Crystal  Theory  Remark  Result
PbSe(110) covered by Fe(110)  r2SCAN+rVV10 with HSE06 band edges  this method failed a lab check: a barrier's change between two metals on one substrate  hole barrier height 0.506 eV
Y3Ru on top of HfO2  r2SCAN with HSE06 band edges  a learned potential made the glass; doubtful  hole barrier height 4.61 eV
In3Hf on top of Al2O3  r2SCAN with HSE06 band edges  a learned potential made the glass; doubtful  hole barrier height 4.36 eV
In on top of SiO2  r2SCAN with HSE06 band edges  a learned potential made the glass; doubtful  hole barrier height 5.39 eV
Sc3Au on top of SiO2  r2SCAN with HSE06 band edges  a learned potential made the glass; doubtful  hole barrier height 5.86 eV
Nb0.6Ga0.4O2.1/4H-SiC  r2SCAN with hybrid band edges  a learned potential made the glass  valence band lineup (semiconductor measured from the insulator) 2.63 eV
BeO/4H-SiC  r2SCAN with hybrid band edges  a learned potential made the glass  valence band lineup (semiconductor measured from the insulator) 2.67 eV
P63/mmc AuSn(10-11) on Fm-3m PbSe(100)  r2SCAN+rVV10 with HSE06 band edges  this method failed a lab check: a barrier's change between two metals on one substrate  hole barrier height 0.421 eV
Sc2O3/4H-SiC  r2SCAN with hybrid band edges  a learned potential made the glass  valence band lineup (semiconductor measured from the insulator) 2.29 eV
Al0.5Sc0.5O0.91N0.39/4H-SiC  r2SCAN with hybrid band edges  a learned potential made the glass  valence band lineup (semiconductor measured from the insulator) 1.02 eV
Cd(0001)/1L-PbI2  r2SCAN+rVV10 with HSE06 band edges  this method failed a lab check: a barrier's change between two contacts, against spectra  hole barrier height 2.93 eV
Ga3Ni on top of HfO2  r2SCAN with HSE06 band edges  a learned potential made the glass; doubtful  hole barrier height 3.98 eV
NbZr on top of SiO2  r2SCAN with HSE06 band edges  a learned potential made the glass; doubtful  hole barrier height 5.43 eV
Si0.7Ca0.3O1.7/GaN  r2SCAN with hybrid band edges  a learned potential made the glass  valence band lineup (semiconductor measured from the insulator) 2.02 eV
Pt3Ga on top of SiO2  r2SCAN with HSE06 band edges  a learned potential made the glass; doubtful  hole barrier height 4.37 eV
amorphous Ta1O2.14N0.24 on GaN  r2SCAN with hybrid band edges  a learned potential made the glass  valence band lineup (semiconductor measured from the insulator) 0.538 eV